DFT results

F-terminated m-HfO₂(-111) (18.3 F nm⁻²), surface Hf atom (bonded to 3 O and 4 F, and to Cl of the adsorbate; 1.8 Å below the adsorbate-free surface's top heavy atom) beside intact adsorbed HfCl4, 0.76 nm⁻² coverage; HSE06 ΔSCF on r2SCAN+rVV10 geometries (remark: its lab check passed, but had no case like this; the surface is metastable, as it has a lower form; partly dissociated, with a bond stretched by over 18%; its calibration, in a metal, may not carry over; a bond of the surface opens; less sure, as electrons probably drifted into a level that the hole pulls down; less sure for a transition metal in a compound); Hf 4f7/2 XPS peak position on a binding-energy scale zeroed at the adsorbate-free surface's vacuum level and calibrated with one measured line: 24.91 eV